DFT results

| formula | symmetry | method | result |
|---|---|---|---|
| hexagonal Ca1 Co3 Ga2 | P6/mmm | r2SCAN meta-GGA | mean net atomic charge of Ca from Bader analysis 1.35 e; mean net atomic charge of Co from Bader analysis -0.30 e; mean net atomic charge of Ga from Bader analysis -0.23 e |
| hexagonal Ba2 Sr3 Zn7 | P6̄2m | r2SCAN meta-GGA | mean net atomic charge of Ba from Bader analysis 1.12 e; mean net atomic charge of Sr from Bader analysis 1.29 e; mean net atomic charge of Zn from Bader analysis -0.88 e |
| LaGe | Cmcm | r2SCAN meta-GGA | mean net atomic charge of La from Bader analysis 1.27 e; mean net atomic charge of Ge from Bader analysis -1.27 e |
| Hf2CBi2 | R-3m | r2SCAN+rVV10 | mean net atomic charge of Hf from Bader analysis 1.65 e; mean net atomic charge of C from Bader analysis -2.29 e; mean net atomic charge of Bi from Bader analysis -0.51 e |
| rhombohedral As2 Se3 | R3̄m | r2SCAN+rVV10 | mean net atomic charge of As from Bader analysis 0.61 e; mean net atomic charge of Se from Bader analysis -0.41 e |
| monoclinic Au1 Sb1 Te1 | P2₁/c | r2SCAN+rVV10 | mean net atomic charge of Au from Bader analysis -0.41 e; mean net atomic charge of Sb from Bader analysis 0.52 e; mean net atomic charge of Te from Bader analysis -0.11 e |
| tetragonal C₄H₆CuN₃ | I4̄2d | r2SCAN+rVV10 | mean net atomic charge of Cu from Bader analysis 0.66 e; mean net atomic charge of C from Bader analysis 0.52 e; mean net atomic charge of N from Bader analysis -1.00 e; mean net atomic charge of H from Bader analysis 0.04 e |
| triclinic C₁₅H₁₄O₂ | P1̄ | r2SCAN+rVV10 | mean net atomic charge of C from Bader analysis 0.11 e; mean net atomic charge of H from Bader analysis 0.05 e; mean net atomic charge of O from Bader analysis -1.21 e |